Computed values

formula, symmetry, functional, result
HgCdBr3, C2/m, r²SCAN+rVV10, energy separation ΔE to the next valence band 0.09 eV
orthorhombic S2 Se2 Tl3 V1, No. 42, r²SCAN+rVV10 shifted to the HSE06 gap, index of refraction for a-polarized light (589 nm) 3.31; b-axis refractive index at 589 nm 3.56; c-axis refractive index at 589 nm 3.40
tetragonal chromium iron gallium nitride Cr2FeGaN, No. 123, r²SCAN, magnetization M 0.0 Bohr magnetons per atom
orthorhombic molybdenum aluminum boride MoAlB4, No. 71, r²SCAN, absorptive part ε_2 of the interband dielectric function averaged from 800 to 2500 nm 18
monoclinic intermetallic Sc2Hf3Zr2, No. 12, r²SCAN, d_NN(Sc–Sc) 2.81 angstrom; shortest Sc–Hf bond length 2.98 angstrom; shortest Hf–Zr bond length 3.04 angstrom
Tl2Po5, C2/m, HSE, calculated E_g 0.0 eV
hexagonal ordered MnTe0.75Se0.25, No. 187, HSE, calculated E_g 1.5 eV
MgPd2Cu, I4/mmm, r²SCAN, reflectance (λ = 450 nm) 54 %; reflectance (λ = 550 nm) 60 %; reflectance (λ = 633 nm) 64 %; reflectance (λ = 650 nm) 65 %